Calculated properties

* baddeleyite-type HfO2, sulfur–vacancy defect pair (SO–VO), O sites with 3 Hf ligands, mean bond length 2.08 Å, and 3 Hf ligands, mean bond length 2.08 Å, net spin moment 1 μB when the charge is +3 and 0 μB when it is +2, metastable geometry at charge +2: HISS (remark: it has rearranged away from the named sites; one charge is never the lowest (negative U); this method missed its lab check) charge-state transition level (3+/2+) referenced to the VBM 1.59 eV, charge-state transition level (3+/2+) under the CBM 4.98 eV
* MgO [Fm-3m], Na on Mg's site next to Na on Mg's site, charge -1, spin 1/2, about C2v symmetry: PBEsol on HSE06 geometries (remark: HSE06, which gave the structure, may spread the hole too far) total spin-up minus spin-down population of the Mg atoms -0.01 electrons, total spin-up minus spin-down population of the Na atoms 0.00 electrons, total spin-up minus spin-down population of the O atoms 1.01 electrons
* clean Co(0001) surface, C atom (bonded to 3 H and C; 2.7 Å above the adsorbate-free surface's top heavy atom) of intact adsorbed AlEt3, coverage = 1.19/nm2: PBEsol ΔSCF on r²SCAN+rVV10 geometries (remark: its lab check passed, but had no case like this; partly dissociated, with a bond stretched by over 18%; at best metastable, as a reacted form is lower) binding energy of the C 1s photoemission line (zero at the Fermi level, calibrated using one measured line) 284.30 eV
* amorphous In-Zn oxide (In:Zn = 1:1), O atom (bonded to 1 In and 2 Zn at 1.89 to 2.11 Å), defect-free, quenched sample 7: LAK on r²SCAN geometries (remark: such values missed their lab check; a learned potential made the glass) ¹⁷O C_Q -4.23 MHz
* the reaction Rh(acac)(CO)2* → Rh(CH3C(O)CHC(CH2)O)(CO)2* + H* on Rh(211) precovered with 4.5 Si per nm², 1.78 nm² cell, acac: acetylacetonate: harmonic transition-state theory on optB88-vdW//rev-vdW-DF2 (remark: the same calculation in rev-vdW-DF2 missed its lab check on clean surfaces' barriers; may be too fast, as any rise to the separated fragments isn't counted) log10 of the rate constant of the forward reaction in s⁻¹ at 200 °C 6.4, log10 of the rate constant of the forward reaction in s⁻¹ at 300 °C 7.5, log10 of the rate constant of the forward reaction in s⁻¹ at 400 °C 8.3, log10 of the reactive sticking coefficient at 300 °C 0.0
* interstitial O near the interface of SiO2 on Si3N4, 5.8 Å into the amorphous SiO2 from interface 1, bonded to 1 O + 1 Si at charge 0, bonded to 2 Si at charge -2: HISS (remark: one site in one model; the defect moves or rebonds away from this site; its depth differs with its charge; the same calculation in HSE06 missed its lab check) E(0/-2) − EV, with EV of amorphous Si3N4 0.79 eV
* zinc-blende SiGe, osmium atom occupying a silicon lattice site (OsSi), an ordered alloy, charge 0, atom: Ge with 1 Os at 2.38 Å and 3 Si at 2.41 to 2.42 Å, 2.4 Å from the defect: r2SCAN meta-GGA (remark: metastable, as the same atoms form a lower defect) ground-state Bader charge of Ge -0.10 e, defect-induced change in the Bader charge on germanium 0.25 e
* TaC [Fm-3m], vacancy-mediated migration of sodium, substituting for Ta, as a complex with a vacant Ta site: r2SCAN meta-GGA q_Bader(Na) at the transition state 0.78 e, μ(Na) at the transition state 0 Bohr magnetons, relaxation volume at the saddle point 6.1 Å3, shortest Na-C interatomic distance at the saddle point 2.20 angstrom, shortest Na-Ta interatomic distance at the saddle point 2.46 angstrom
* amorphous In-Zn oxide (In:Zn = 1:5), O atom (bonded to 1 In and 3 Zn; 3.70 Å from the defect) at interstitial H (charge -1; as a hydroxyl; nearest metals Zn at 2.0 Å, Zn at 2.3 Å, Zn at 2.5 Å, Zn at 2.5 Å and Zn at 2.8 Å): HSE06 on r²SCAN geometries (remark: such values missed their lab check; a learned potential made the glass; it may ionize in a larger cell; metals trap two of the electrons, and in HSE06 such forms are almost never as stable as charge +1) ¹⁷O C_Q 1.72 MHz
* the gas-phase ligand exchange Ni(Me-amd)2 + AlH3 → NiH(Me-amd) + AlH2(Me-amd), Me-amd: N,N'-dimethylacetamidinate: ωB97X-D3(BJ) length of the reacting Ni–N bond in the first reactant 1.92 angstrom, Mayer bond order of the first reactant's reacting nickel–nitrogen bond 1.21, Hirshfeld partial charge on the Ni atom of the first reactant 0.18 e, Al–H bond length (reacting bond, second reactant) 1.59 angstrom, Mayer bond order of the reacting Al-H bond in the second reactant 0.95, aluminum partial charge in reactant 2 (Hirshfeld scheme) 0.49 e
* amorphous In-Ga-Zn-O (In:Ga:Zn = 3:2:1), O atom (bonded to 3 In and 1 Zn at 2.04 to 2.26 Å), melt-quench model no. 6, without defects: LAK on r²SCAN geometries (remark: such values missed their lab check; a learned potential made the glass; the sign means little, as η is near 1) ¹⁷O C_Q 1.85 MHz
* amorphous In-Ga oxide (In:Ga = 1:2), O atom (neighbours Ga at 1.83 Å (which has 4 O), In at 2.08 Å (5 O), In at 2.20 Å (6 O)), defect-free, quenched sample 3, 1 eV broadening, energy scale calibrated to ZnO's measured peak: LAK with a full core hole on r²SCAN geometries (remark: such values missed their lab check; a learned potential made the glass) O K-edge XANES onset energy at σ = 0.25 Mb 531.86 eV, centroid energy of the O K-edge absorption spectrum between 528 and 548 eV 538.26 eV, position of the 1st of 2 absorption peaks at the O K edge 533.6 eV, E_peak (O K-edge XAS, 2nd of 2 peaks) 537.3 eV
* reaction [Au(NO3)(H2O)] + NO3⁻ ⇌ [Au(NO3)2]⁻ + H2O in aqueous solution, ligand, in any protonation state: nitrate: LC-ωPBE-D3(BJ)/SMD//B3LYP-D4 with no outer waters (remark: the same calculation in ωB97M-V/SMD missed its lab check; the method's mean absolute error on like measurements is 10.4 log units) common logarithm of the equilibrium binding constant at 25 °C 0.9
* reaction TaH3(NH3)Cp2* → TaH3Cp2* + NH3* on N-terminated ε-TaN(10-11): optB88-vdW//rev-vdW-DF2 (remark: the same calculation in rev-vdW-DF2 missed its lab check; an adsorbate's ring lies on the surface, and has nearly left its metal) intrinsic activation energy of the surface step, from the adsorbed reactant 0.62 eV
* ZnS [F-43m], S_Zn substitutional defect at a 30° Shockley partial with Zn core, Burgers vector 1/6⟨112⟩, line along ⟨110⟩, glide plane (111), core structure: glide set, unreconstructed, one defect per 15.2 Å of line: r2SCAN meta-GGA (remark: not checked against measurements) charge transition level ε(+1/0) in the bulk, relative to the VBM 0.29 eV, charge transition level ε(0/-1) in the bulk, relative to the VBM 1.50 eV, charge transition level ε(-1/-2) in the bulk, relative to the VBM 1.82 eV
* amorphous InGaZnO4, Zn atom (neighbours O at 1.98, 2.04, 2.11 and 2.14 Å; H at 1.69 Å; nearest metal In at 2.89 Å; 1.69 Å from the defect) at an O vacancy holding one H (charge -1; as H on metal; the missing O was bonded to 3 In and 1 Zn; nearest metals In at 2.1 Å, In at 2.1 Å, In at 2.4 Å, Zn at 2.4 Å and Zn at 3.0 Å): r2SCAN meta-GGA (remark: such values missed their lab check; a learned potential made the glass; it may ionize in a larger cell; metals trap two of the electrons, and in HSE06 such forms are almost never as stable as charge +1) ⁶⁷Zn NQCC (C_Q) 13.0 MHz, asymmetry ηQ of the quadrupole coupling tensor 0.84
* C-type Y2O3, tin atom occupying an yttrium lattice site (SnY), Y sublattice position coordinated by 6 O atoms, mean separation 2.28 Å, total spin magnetization 0 μB (charge state +1), 1 μB (charge state 0): DD-r²SCAN (remark: one charge is never the lowest (negative U); such values missed their lab check) structural relaxation energy of the q = +1 state from the atomic positions of the q = 0 state 1.91 eV, dimensionless Huang–Rhys coupling constant S for the defect relaxing in charge state +1 from its charge 0 geometry 35, energy of the effective phonon mode at charge +1, 1D configuration coordinate for the +1/0 transition 52 meV, energy of the effective phonon mode at charge 0, 1D configuration coordinate for the +1/0 transition 38 meV
* low-cristobalite SiO2 (101) facet carrying trimethylsilyloxy groups at 2.4/nm² and OH at 2.4/nm², Mo atom (bonded to 5 Cl, and to O of the surface) of intact adsorbed MoCl5, coverage = 0.61/nm2: HSE06 ΔSCF on r²SCAN+rVV10 geometries (remark: its lab check passed, but had no case like this; one of several forms of this termination; its calibration, in a metal, may not carry over; less sure, as electrons probably drifted into a level that the hole pulls down; about the mean of a spin-split line; functionals disagree widely; less sure for a transition metal in a compound) BE(Mo 3d5/2) relative to E_vac of the surface prior to adsorption (single-line experimental calibration) 238.05 eV
* bare GaAs(110), etch step F2(g) → F (on 1 As) + F (on 1 Ga) (F2 breaking its F-F bond), 1.35 nm² cell: r²SCAN+rVV10 (remark: charges from the smooth valence density) Σq_Bader (gas-derived atoms, products adsorbed) -1.40 e
* 4H-SiC(0001) slab whose top Si atoms each carry one OH, ordered monolayer of the aminosilane C14H16F17NSi (O-H* + R-SiMe2(NMe2) → O-SiMe2R* + HNMe2, R = 1H,1H,2H,2H-perfluorodecyl), 2.04 molecules per square nanometre, with 1 in the computational cell: rev-vdW-DF2 (remark: this kind of calculation missed its lab check; on the hexagonally stacked one of this polytype's two terraces; the reference surface relaxed to a lower form) height of the monolayer's topmost atom above that of the uncoated surface, excluding hydrogen atoms 10.3 angstrom
* gallium zinc oxide (amorphous, 1 Ga per 5 Zn), O atom (bonded to 4 Zn; 3.84 Å from the defect) at interstitial H (charge +1; as a hydroxyl; nearest metals Zn at 2.4 Å, Zn at 2.4 Å, Zn at 2.5 Å, Zn at 2.5 Å and Zn at 2.7 Å): r2SCAN meta-GGA (remark: such values missed their lab check; a learned potential made the glass) ¹⁷O C_Q 1.43 MHz, asymmetry ηQ of the quadrupole coupling tensor 0.54
* gaseous WO2(OH)(OtBu), name: (tert-butoxo)(hydroxo)dioxotungsten: G0W0@ωB97X-D3(BJ)//ωB97X-D3(BJ) (remark: not checked against measurements) vertical ionization energy from occupied level 7 (counted from the HOMO, degenerate levels as one) 13.1 eV, vertical ionization energy from occupied level 8 (counted from the HOMO, degenerate levels as one) 13.5 eV, vertical ionization energy from occupied level 9 (counted from the HOMO, degenerate levels as one) 13.7 eV, vertical ionization energy from occupied level 10 (counted from the HOMO, degenerate levels as one) 14.0 eV, vertical ionization energy from occupied level 11 (counted from the HOMO, degenerate levels as one) 14.1 eV, vertical ionization energy from occupied level 12 (counted from the HOMO, degenerate levels as one) 14.6 eV
* transition state of the gas-phase reaction Al(CH3CH(CH3)O)(CH3)2 + SiCl(OSiH3)3 → Al(CH3CH(CH3)O)(CH3)Cl + Si(CH3)(OSiH3)3, singlet path; second reactant: a molecular model of a chloride; surface modeled: silica: ωB97X-D3(BJ) (remark: another of the model's groups binds in the highest saddle, which may lie too low) magnitude of the imaginary vibrational frequency 61 1/cm, length of the additional Al-O bond between the two reactants 1.83 angstrom, bond order (Mayer) of the additional Al···O bonding interaction between the reactants 0.67, q_Hirshfeld (first reactant fragment) 0.22 e
* 1T-TiS2 monolayer, free-standing, with adjacent upper-face and lower-face S vacancies at minimum separation and one Ca atom, at the transition state for crossing the sheet: r²SCAN+rVV10 (remark: the spin state depends on the k-mesh; the highest hop lies on one face, not in the crossing) Ca magnetic moment (Hirshfeld) 0.03 Bohr magnetons, spin moment of the whole cell (N↑ − N↓) 6 Bohr magnetons
* the aqueous cleavage of the Sc-O bond of ScCl2(H2O)-OSc(OH)2(H2O) (a cluster model of Sc2O3) by HF with H3O⁺, 3 further explicit waters, etchant at 1 mol/L, its parts already together, a path on which the metal first binds the new group: ωB97M-V/SMD//B3LYP-D4 (remark: this method missed its lab check; includes the metal's uptake of water; the metal may hold too few waters; forms with a further bridge, which can be much lower, were left out) complexation free energy at 25 °C (reactant complex minus separated reactants) -181.4 kJ/mol, Gibbs free energy of the first transition state (Sc-F bond formation) relative to the separated reactants at 25 °C -155.3 kJ/mol, G(intermediate) − G(separated reactants) at 25 °C (bond intact, new non-aqua ligand on the metal) -207.5 kJ/mol, Gibbs free energy of TS2 (Sc–O bond cleavage) relative to the separated reactants at 25 °C -163.1 kJ/mol, Gibbs free energy change from the separated reactants to the product complex at 25 °C -198.0 kJ/mol
* interstitial H near the Si2N2O/Si(001) interface, depth 1.0 Å in Si (interface 1), bonded to 1 Si in charge state +1 and to 1 Si in charge state -1: HSE06 hybrid DFT (remark: one site in one model; this method missed its lab check) isotropic 29Si hyperfine splitting constant of the atom bearing the most spin density, in the 0 charge state -216.8 MHz
* the gas-phase abstraction SiH3N(CH3)2 + CF3 → SiH3N(CH2)(CH3) + CHF3: PBE0-D3(BJ)//ωB97X-D3(BJ) (remark: the same calculation in ωB97M-V missed its lab check on activation energies) activation enthalpy at 298 K relative to the separated reactants on the doublet surface 2.8 kJ/mol
* monoclinic ZrO2 [P21/c], La on Zr's site next to Nb on Zr's site, charge +1, spin 1/2, about C1 symmetry, nucleus: Zr with 7 O at 2.03 to 2.51 Å, 2.51 Å from the atom with the most spin: HSE06 hybrid DFT (remark: a lower, rearranged state exists; the isotropic part is numerically unsure by about 3 MHz; the isotropic part lacks core polarization) zirconium-91 principal hyperfine coupling (smallest in magnitude) 12.5 MHz, ⁹¹Zr principal hyperfine coupling constant of intermediate magnitude 13.8 MHz, largest-magnitude principal value of the ⁹¹Zr hyperfine tensor 15.6 MHz
* gaseous SbH2Cl, name: chlorodihydridoantimony: G0W0@ωB97X-D3(BJ)//ωB97X-D3(BJ) vertical ionization energy from occupied level 1 (counted from the HOMO, degenerate levels as one) 10.0 eV
* formation of [Mg(C6H5O7)(OH)(H2O)2]²⁻(aq) and H⁺(aq) from [Mg(C6H5O7)(H2O)3]⁻(aq), ligand, in any protonation state: citrate: ωB97M-V/SMD//B3LYP-D4 with 12 explicit outer waters (remark: this method missed its lab check; the method's mean absolute error on like measurements is 1.6 log units) acidity constant pK_a at 25 °C 12.9, ΔrG° at 25 °C 73.4 kJ/mol
* B4 ZnO, silver–sulfur defect pair (AgZn–SO), charge 0, spin 1/2, about C3v symmetry, nucleus: O with 3 Zn at 1.93 to 1.95 Å and 1 Ag at 2.19 Å, 2.19 Å from the atom with the most spin, mean of 3 alike: HSE06 hybrid DFT isotropic hyperfine interaction with the oxygen-17 nucleus -17.0 MHz, axial component of the ¹⁷O hyperfine tensor, (A∥ − A_iso)/2 -12.5 MHz, electric quadrupole interaction constant eQV_zz/h of O-17 0.80 MHz, asymmetry of the EFG tensor 0.65, ∫(ρ↑ − ρ↓) dV over the atom's Voronoi cell 0.071 electrons, s-orbital spin population in the atom's PAW sphere 0.003 electrons
* beta-Si3N4 [P63/m], B on Si's site, neutral, 1 unpaired electron: DFT (PBEsol) (remark: sensitive to a small gap between the defect's levels) B–N stretching force constant for the 3 nearest N neighbors 5.9 eV/Å², k_stretch(B–N) for the 4th nearest N 3.6 eV/Å²